When Cu incorporated on the Ti sublattice in rutile (titanium dioxide) (charge -3, atom: O with 2 Ti at 1.87 Å and 1 Cu at 2.01 Å, 2.0 Å from the defect) is calculated with r2SCAN meta-GGA, the O Bader charge q (ground state) is -1.10 e and the Δq_Bader(O) relative to the pristine bulk is 0.07 e. We ran r2SCAN meta-GGA on Al on Ge's site next to P on Ge's site in alpha-quartz GeO2 (P3121) (charge 0) and found that its q_Bader(O) for one atom 2.9 Å from the defect center (lower of 2 distinct values at this distance) is -1.41 e, its q_Bader(O) for one atom 2.9 Å from the defect center (higher of 2 distinct values at this distance) is -1.25 e, its q_Bader(Ge) for one atom 3.5 Å from the defect center is 2.53 e, its q_Bader(Ge) for one atom 3.6 Å from the defect center is 2.51 e, its q_Bader(Ge) for one atom 3.8 Å from the defect center is 2.54 e and its q_Bader(Ge) for one atom 3.9 Å from the defect center is 2.52 e.